Calculated properties

| formula | symmetry | system | theory | remark | ²⁷Al principal hyperfine constant A_ii (smallest in magnitude) [MHz] | ²⁷Al principal hyperfine constant A_ii (middle in magnitude) [MHz] | largest-magnitude principal value of the ²⁷Al hyperfine tensor [MHz] |
|---|---|---|---|---|---|---|---|
| wurtzite AlN | P63mc | Cr on Al's site, charge -1, spin 2, about C3v symmetry, nucleus: Al with 4 N at 1.88 to 1.90 Å, 5.36 Å from the atom with the most spin, mean of 6 alike | HSE06 hybrid DFT | the isotropic part lacks core polarization | 0.14 | 0.16 | 0.57 |
| alpha-aluminium oxide | - | Bi-on-Al substitution, charge -1, spin 1/2, about C3 symmetry, nucleus: Al with 6 O at 1.85 to 2.00 Å, 4.65 Å from the atom with the most spin, mean of 3 alike | HSE06 hybrid DFT | the isotropic part lacks core polarization | 7.03 | 7.20 | 8.97 |